## Ba₂F₂BrI (#99), neutral missing Br atom, 24-atom cell
r²SCAN results
net magnetic moment of the simulation cell (spin only): 1 Bohr magnetons
largest single-site spin moment (m_max): 0.021 Bohr magnetons

## SrCaNI (R-3m), (11-20) surface, 7.7 Å film
HISS results
remark: doubtful: it includes the strain energy of another functional's geometry
surface formation energy: 0.51 J m⁻²